compound  space group  case  theory  remark  result
Ir2PdGa3  P4/mmm, tetragonal  -  PBEsol  -  density of states within about 0.2 eV of the Fermi level 0.245 states/eV per atom; shear modulus (Hill average) 60.99 GPa; Young's modulus (Hill average) 166.7 GPa; elastic constant C11 356.5 GPa; elastic constant C12 106.4 GPa; elastic constant C13 177.5 GPa
Na3TeF  Pm-3m  S substituting for Te, 1 in 8  PBEsol+D3  -  calculated widest gap near the Fermi level 2.155 eV; calculated gap between filled and empty levels 2.155 eV
Ti2Ir3Sn2  R3m, rhombohedral  -  r²SCAN+SOC  doubtful: it includes the strain energy of another functional's geometry  energy of formation -0.64 eV/atom
Zr4SnPN2  P-6m2, hexagonal  neutral oxygen interstitial defect, periodic cell with 32 atoms  PBEsol  -  density of states within about 0.4 eV of the Fermi level 0.347 states/eV per atom